Simulation summary

compound	symmetry	system	functional	remark	result
Mg4ZnO5	C2/m	(201) surface, ending in half a plane of Zn over O	r2SCAN	-	occupied surface-state energy referenced to the valence band top 0.11 eV; energy separation of unfilled surface states below the conduction-band bottom 1.50 eV; direction-averaged surface stress (tensile positive) 1.7 N/m
Ba6BiSe4(001) surface	No. 63	a half layer of BaBi termination above Ba	r²SCAN+rVV10	-	E_vac − E_F 2.66 eV
rhombohedral Zn2GeO4(10-11) surface	-	O termination above Zn, Ge, O, Zn (out of ZnO) and 2 O, from the bulk band edges	r2SCAN	-	E_vac − E_CBM 5.01 eV
Co2Mn0.25Hf0.75Sn	Fm-3m	random alloy	r2SCAN	-	cell volume per atom 14.6 Å³/atom
La6TaO12(21-31) surface	No. 148	O termination above O and 2 O	r2SCAN	-	direction-averaged surface stress (tensile positive) 1.0 N/m
Li2CuO2(101) surface	No. 71	a half layer of Cu termination above Li, from the bulk band edges	r2SCAN	-	VBM depth below vacuum 4.78 eV
Sc11Nb3O24	P1	Ti on Nb's site, site 1a at 0.1 0.58 0.29	HSE06	-	transition level ε(2+/+) measured from the VBM 0.73 eV; transition level ε(2+/+) measured down from the CBM 4.07 eV; transition level ε(+/-) measured from the VBM 1.09 eV; transition level ε(+/-) measured down from the CBM 3.71 eV
HfZrAu2Ga2(10-10) surface	No. 187	a half layer of Au termination above HfZr	r2SCAN	-	E_vac − E_F 4.76 eV
Mn0.5Fe0.5SiO3	No. 14	substitutionally disordered alloy	r²SCAN+U	-	mixing energy per atom (ΔE_mix) 1.6 meV/atom; solid-solution interaction parameter W 0.033 eV per shared site; net spin magnetic moment per atom 0.00 μB per atom; volumetric mass density 3.87 g/cm3; relative volume deviation from Vegard's law 0.0 %
GdVO4(110) surface	No. 88	a half layer of O termination above a half layer of O and GdV, from the bulk band edges	HSE06	-	VBM depth below vacuum 8.38 eV
Mg2SiO4	No. 164	N_O defect, 2d site at (1/3, 2/3, 0.73)	HSE06	-	transition level ε(+/0) measured from the VBM 1.06 eV; transition level ε(+/0) measured down from the CBM 5.61 eV; transition level ε(0/-) measured from the VBM 2.66 eV; transition level ε(0/-) measured down from the CBM 4.01 eV
PuSnOSe2	P4/nmm	-	r²SCAN+rVV10	-	minimum plutonium–oxygen bond distance d_min 2.33 Å; minimum tin–selenium bond distance d_min 2.70 Å
BiMgVO5	P21/c	Al on Mg's site	r²SCAN with HSE06 band edges	further charges may be stable	transition level ε(+/0) measured from the VBM 3.26 eV; transition level ε(+/0) measured down from the CBM 1.14 eV
Ag2ZnIn2S5	No. 8	V_In defect, Wyckoff position 2a at (0.81, 0, 0.8), chemical potentials most favourable to the defect	r²SCAN with HSE06 band edges	further charges may be stable	formation energy in the +1 charge state with the Fermi level at the valence band maximum 1.95 eV; formation energy in the -1 charge state with the Fermi level at the valence band maximum 2.62 eV; formation energy in the -2 charge state with the Fermi level at the valence band maximum 3.16 eV; formation energy in the -3 charge state with the Fermi level at the valence band maximum 4.15 eV
Ba2ZnO3	No. 15	V_Ba^{0} defect, 8f (0.23, 0.21, 0.35), under barium-rich growth conditions	r2SCAN	-	E_form 7.09 eV
HgF2(331) surface	No. 225	F termination above Hg, from the bulk band edges	r2SCAN	-	VBM depth below vacuum 7.90 eV
Al2GeTe(101) surface	No. 122	a half layer of Al termination above Te, from the bulk band edges	r²SCAN+rVV10	-	E_vac − E_CBM 3.63 eV
BaGeSi3O9	No. 188	Pr_Ba defect	HSE06	4f levels left out	transition level ε(+/0) measured from the VBM 4.74 eV; transition level ε(+/0) measured down from the CBM 1.26 eV; transition level ε(0/-) measured from the VBM 4.86 eV; transition level ε(0/-) measured down from the CBM 1.14 eV
Hg2Cd2ZnSe5	I-4m2	(001) surface, ending in half a plane of Hg over Se and Cd, from the bulk band edges	r²SCAN+rVV10	-	VBM depth below vacuum 5.42 eV
Pt2SnS6	C2/m	Cl on S's site, site 4i at 0.33 0 0.9	r²SCAN+rVV10 with HSE06 band edges	further charges may be stable	300 K emission peak width (FWHM) for capture of a VBM hole by the 0 charge state 0.41 eV
Mg3Rh4Sb(10-11) surface	No. 166	Rh termination above Mg, Rh and Sb	r2SCAN	-	E_vac − E_F 3.90 eV
Cu2GaAlSe2S2(110) surface	No. 5	Cu termination above S, Cu, Se and Al, from the bulk band edges	HSE06	-	VBM depth below vacuum 5.83 eV
Sb6O7(SO4)2(100) surface	No. 37	O termination above O, S, SbO, O, O, O, Sb, Sb and O	r2SCAN	-	γ_surf 0.32 J m⁻²
Ga3AlN4	No. 6	V_Al defect	HSE06	-	transition level ε(2-/3-) measured from the VBM 2.41 eV; transition level ε(2-/3-) measured down from the CBM 1.31 eV
YTa2N4(100) surface	No. 63	YTa2N4 termination above YTa2N4	r2SCAN	-	outward shift δz of outer Y atoms with respect to mid-slab 0.03 Å; outward shift δz of outer Ta atoms with respect to mid-slab -0.22 Å
Ca4Ni3(CN)2C(001) surface	No. 12	Ca termination above N	r2SCAN	-	outward shift δz of outer Ca atoms with respect to mid-slab -0.12 Å
alpha-quartz SiO2	-	C_O-Mg_Si	HSE06	C_O–Mg_Si(-3) may not be converged; C_O–Mg_Si(-4) may not be converged	transition level ε(3-/4-) measured from the VBM 7.67 eV; transition level ε(3-/4-) measured down from the CBM 0.11 eV
BaCuO2(O2)	No. 2	(100)-oriented surface, O termination above O and O, from the bulk band edges	r2SCAN	-	E_vac − E_CBM 4.21 eV
Cu2CdSnTe3Se	No. 121	substitutionally disordered alloy	HSE06	-	computed VBM–CBM gap 0.64 eV
MgGeF6(01-12) surface	No. 148	F termination above 2 F, from the bulk band edges	r2SCAN	-	E_vac − E_CBM 3.96 eV
Sn6SiO8	F-43m	O vacancy, site 16e at 0.9 0.9 0.9	r²SCAN with HSE06 band edges	further charges may be stable; The perfect crystal gains by a distortion that a defect or a carrier set off in another calculation, so it is probably unstable at 0 K, and these numbers are for the undistorted form	zero-phonon line energy E_ZPL for capture of an electron by the defect with charge +1 1.41 eV; relaxation energy E_rel (electron capture, initial charge +1) 0.35 eV; avg. phonon energy (e⁻ capture at q = +1) 54 meV; classical ΔE_b for nonradiative electron capture at charge +1 0.79 eV; peak emission energy E_em for electron capture at charge +1 (if radiative) 1.06 eV; emission FWHM at 300 K for electron capture in charge state +1 0.37 eV
Mg2Ga2Se5	P-3m1	(0001) surface, ending in Se over Ga, from the bulk band edges	r²SCAN+rVV10	-	E_vac − E_CBM 4.36 eV